Computed values

chalcopyrite silver gallium disulfide(1 1 0) surface (t_film = 8.2 Å) was studied in HSE06@PBE, where its EA equals 4.14 eV.
A nanosheet of lead monoselenide (PbSe) [Cmcm, no. 63] (1-layer) was studied in HSE06@PBE, where its EA equals 3.06 eV. When PbSe (Fm-3m) is measured, the electron affinity is 4.2 eV.